r²SCAN+rVV10 gives the reaction Si-O + HCl → Si-Cl + H-O of one molecule with one Si-O bond in organosilicate glass (SiCOH) with 25% of its bridges as Si-CH2-Si (Si32C16O48H32 model) (lowest among the bonds of this kind examined) (remark: this method missed its lab check on reaction energies; the glass is a bond-switching model) an overall reaction energy from the free gas molecule and guest-free glass to the product (negative if downhill) of 0.07 eV.
RPBE//r²SCAN+rVV10 predicts that the ligand transfer O* + CCl4 → O-CCl3* + Cl*, which hands Cl to a top Zn atom (originally bonded to 3 O) on clean wurtzite ZnO(10-10) surface (1.34 nm² slab cell) (remark: not checked against measurements; other bonds change too) has a product energy with respect to the separated reactants of -2.15 eV.
r²SCAN+rVV10 predicts that the etch step *RuO3 + *Cl → RuO3Cl(g) (the Ru is an adatom, and takes Cl from the terrace) on Ru(0001) with 6.0 Cl/nm² on the terrace (1.01 nm² slab cell) (remark: not checked against measurements; the open-shell product is less sure) has an energy of reaction with the products at infinite separation of 5.51 eV and a desorption energy of the gaseous product from its lowest adsorbed form found of 5.07 eV.
optB88-vdW//rev-vdW-DF2 predicts that decomposition of adsorbed CH3C(CH2)(CH3)NH2 to adsorbed CH3C(CH2)CH3 and adsorbed NH2 on the Cu(111) surface (remark: not checked against measurements) has an energy change of the surface reaction, each species adsorbed on its own of 0.06 eV.
r²SCAN on r²SCAN+rVV10 geometries predicts that the reaction Si-N + H2S → Si-SH + H-N of one molecule with one Si-N bond in Si3N4 glass (for one 1.82 Å Si–N bond chosen for its low-energy transition state, attacked Si coordinated by 4 N, leaving N by 3 Si, Si–N–Si angles 90° and 134° to that bond) (remark: the same calculation in r2SCAN+rVV10 missed its lab check on reaction energies; a learned potential made the glass; other bonds change too) has an overall reaction energy from the free gas molecule and guest-free glass to the product (negative if downhill) of 1.74 eV.
r²SCAN+rVV10//rev-vdW-DF2 predicts that the reaction Ti(C2H5)CpCl2* → Ti(C2H4)CpCl2* + H* on Al-terminated γ-TiAl(110) (remark: this method puts whole depositions too far uphill; the slab's lower magnetic state isn't used) has an energy change of the surface reaction, each species adsorbed on its own of 0.13 eV.
RPBE//rev-vdW-DF2 gives the surface reaction CH3NH2* → CH2NH2* + H* on the Si-terminated MnP-type RhSi(011) surface (axes b < a < c) (remark: not checked against measurements) an energy change of the surface reaction, each species adsorbed on its own of 0.66 eV.
optB88-vdW//rev-vdW-DF2 predicts that the reaction Rh(acac)(cod)* + O* → Rh(cod)* + CH3C(O)2CHC(CH3)O* on Rh(211) (acac: acetylacetonate, cod: 1,5-cyclooctadiene) (remark: this method puts whole depositions too far uphill) has an energy change of the surface reaction, each species adsorbed on its own of -0.34 eV.
rev-vdW-DF2 on r²SCAN+rVV10 geometries gives the reaction Al-N + HBr → Al-Br + H-N of one molecule with one Al-N bond in amorphous AlN (at one 1.9 Å bond picked as typical, with the attacked Al bonded to 4 N, and the leaving N to 4 Al at angles of 112°, 116° and 121° to the bond) (remark: the same calculation in r2SCAN+rVV10 missed its lab check on reaction energies; a learned potential made the glass; other bonds change too; the search is unsure in glasses with a metal; the molecule falls apart with no barrier; the attacked bond doesn't fully break) an overall reaction energy from the free gas molecule and guest-free glass to the product (negative if downhill) of 3.63 eV.
RPBE//rev-vdW-DF2 gives Al(acac)* → Al* + acac* on the Ni(111) surface (acac: acetylacetonate) (remark: this method puts whole depositions too far uphill) an energy change of the surface reaction, each species adsorbed on its own of 2.59 eV.
RPBE//rev-vdW-DF2 gives the reaction AlH(N(CH3)2)* → AlH* + N(CH3)2* on Al/Ni-terminated NiAl(110) (remark: this method puts whole depositions too far uphill) an energy change of the surface reaction, each species adsorbed on its own of 0.83 eV.
RPBE//rev-vdW-DF2 predicts that CHNH* → CNH* + H* on the Si-terminated tetragonal MoSi2(112) surface (remark: not checked against measurements) has an energy change of the surface reaction, each species adsorbed on its own of -0.02 eV.
r²SCAN+rVV10 predicts that the etch step (*Si)3Si• + Cl2(g) → (*Si)3SiCl + Cl(g) (the dangling bond taking Cl from Cl2) on Si(111) with a single hydrogen atom chemisorbed on each first-layer silicon atom (A_cell = 1.15 nm²) (remark: not checked against measurements; other bonds change too; without the halogen atom's spin-orbit coupling) has an E(separated products) − E(separated reactants) of -1.72 eV and an energy of reaction from infinitely separated reactants to surface-bound products prior to desorption of -3.27 eV.
RPBE//rev-vdW-DF2 gives the reaction Ti(N(CH3)2)(Cp)* → Ti(Cp)* + N(CH3)2* on Si-terminated TiSi(210) (axes b < c < a) (remark: this method puts whole depositions too far uphill) an energy change of the surface reaction, each species adsorbed on its own of 0.60 eV.
RPBE//rev-vdW-DF2 gives the surface reaction CH2CCHC(CH2)OH* → CH2CCHC(CH2)O* + H* on the Si-terminated PtSi(011) surface (axes b < a < c) (remark: not checked against measurements) an energy change of the surface reaction, each species adsorbed on its own of -0.75 eV.
r²SCAN+rVV10 gives the reaction Si-CH3 + NH3 → Si-NH2 + CH4 of one molecule with one Si-CH3 bond in hydrogenated amorphous silicon-carbon alloy (a-SiC:H) with 42 at.% H (model composition Si40C44H60) (single typical site, bond length 1.89 Å, first shell of target Si: 4 C, of leaving C: 3 H and 1 Si, angles to the bond at C: 111°, 111°, 112°) (remark: this method missed its lab check on reaction energies; the glass is a bond-switching model) an energy of reaction (referenced to the free gas and pristine glass, with the byproduct desorbed to the gas phase, negative when favorable) of -0.74 eV.
RPBE//rev-vdW-DF2 gives the reaction Mo(Cp)* + H* → Mo* + CpH* on Mo(321) (remark: this method puts whole depositions too far uphill) an energy change of the surface reaction, each species adsorbed on its own of 0.46 eV.
ωB97M-V//r²SCAN+rVV10 predicts that the reaction [C2F3O2]* + Ru(EtCp)2 → EtCp* + [C2F3O2]Ru(EtCp) (Ru(EtCp)2 = bis(ethylcyclopentadienyl)ruthenium) at a full inhibitor layer of CF3COOH (bound by CF3COOH + OH* → C2O2F3* + H2O; 3.4 per nm²), less one molecule per cell, on a-SiO2 with a surface OH coverage of 4.1 per nm² (in-plane cell area 1.45 nm²) (remark: not checked against measurements; one patch of a glass that a learned potential made; the by-product is still bonded; the slab has a lower form) has a reaction energy ΔEr from isolated reactants to the intermediate before by-product release of 1.49 eV.
RPBE//r²SCAN+rVV10 gives the reaction O-H* + O-Zr(NEtMe)3* → (O)2Zr(NEtMe)2* + HNEtMe (later ligand exchange; following O-H* + Zr(NEtMe)4 → O-Zr(NEtMe)3* + HNEtMe; the grafted Zr is bonded to one O and one OH of the surface) on OH-terminated amorphous InGaZnO4 (6.9 OH/nm²) (in-plane supercell area 1.16 nm²) (remark: not checked against measurements; one patch of a glass that a learned potential made) a ΔE_rxn (separated products, best site found) of -0.96 eV.
r²SCAN on r²SCAN+rVV10 geometries predicts that the reaction Al-O + H2O → Al-OH + H-O of one molecule with one Al-O bond in amorphous Zr2Al2O7 (at one 1.81 Å bond picked as typical, with the attacked Al bonded to 5 O, and the leaving O to 1 Al and 2 Zr at angles of 112° and 133° to the bond) (remark: the same calculation in r2SCAN+rVV10 missed its lab check on reaction energies; a learned potential made the glass; other bonds change too; the search is unsure in glasses with a metal; the attacked bond doesn't fully break) has an overall reaction energy from the free gas molecule and guest-free glass to the product (negative if downhill) of 0.93 eV.
rev-vdW-DF2 predicts that the reaction tmm* → CH2C(CH)CH2* + H* on Ru/Si-terminated CsCl-type RuSi(110) (tmm: trimethylenemethane) (remark: not checked against measurements) has an energy change of the surface reaction, each species adsorbed on its own of 0.55 eV.
optB88-vdW//rev-vdW-DF2 gives CHCC* dissociation to CH* + C2* on NiSi2(111)-Si (remark: not checked against measurements) an energy change of the surface reaction, each species adsorbed on its own of 0.93 eV.
rev-vdW-DF2 on r²SCAN+rVV10 geometries gives the reaction La-O + HF → La-F + H-O of one molecule with one La-O bond in La2O3 glass (one typical site: 2.48 Å bond, attacked La with 7 O neighbors, leaving O with 4 La neighbors, angles to the bond 93°, 98° and 103°) (remark: the same calculation in r2SCAN+rVV10 missed its lab check on reaction energies; a learned potential made the glass; other bonds change too; the search is unsure in glasses with a metal; the molecule falls apart with no barrier; the attacked bond doesn't fully break) an overall reaction energy from the free gas molecule and guest-free glass to the product (negative if downhill) of -1.24 eV.
r²SCAN+rVV10//rev-vdW-DF2 predicts that the reaction NH2* + NH* → NH3* + N* on Mo/N-terminated β-Mo2N(001) (remark: not checked against measurements; the program warned about an electronic state) has an energy change of the surface reaction, each species adsorbed on its own of 0.21 eV.